DFT results

| formula | case | functional | remark | E_vac − E_VBM [eV] |
|---|---|---|---|---|
| molybdenum diselenide | isolated sheet, 2L, θ = 180°, Se atop Mo | HSE06 | - | 5.5 |
| InS | sheet, two layers, turned 180°, S over a hollow | PBE+D3 | - | 6.1 |
| bismuth telluride | isolated sheet, two monolayers in the same orientation, tellurium above tellurium | HSE06@PBE | - | 5.3 |
| Sb2Se2Te | isolated sheet, 2L, θ = 180°, Se atop Sb | PBE+D3 | doubtful | 4.4 |
| SbGaSe2S | isolated sheet, 2L, θ = 180°, Se atop S | r2SCAN+rVV10 | doubtful | 5.4 |
| indium monotelluride | isolated sheet, bilayer, 0° twist, Te at the hollow site | PBE+D3(BJ) | doubtful | 5.0 |
| InGaSeTe | isolated sheet, 2L, θ = 180°, Te atop In | LDA | doubtful | 5.7 |
| SiSSe | isolated sheet, two monolayers in the same orientation, selenium above selenium | r2SCAN+D3(BJ) | doubtful | 6.3 |
| molybdenum disulfide | isolated sheet, bilayer, one layer rotated by 180°, S directly above S | MS2 | - | 5.9 |
| ordered In0.5Ga0.5S | isolated sheet | LDA | doubtful | 6.3 |
| GeSc2Se2Te2 | isolated sheet | r2SCAN | doubtful | 5.4 |
| tungsten disulfide | isolated sheet, 2L, θ = 180°, S atop W | PBE+D3(BJ) | - | 5.3 |
| WSeTe | isolated sheet, 2L, θ = 180°, Te atop Se | SCAN | doubtful | 5.5 |
| BiSbSe2Te | sheet, two layers, turned 180°, Se over Sb | r2SCAN+D3(BJ) | - | 5.4 |
| zirconium disulfide | isolated sheet, bilayer, one layer rotated by 180°, S directly above S | PBE+D3(BJ) | - | 6.4 |
| GeBiSbSe4 | sheet | HSE06 | doubtful | 5.2 |